AlInAsSb(110) slab (#31), film thickness 7.5 Å / optB86b-vdW / E_vac − E_CBM 3.95 eV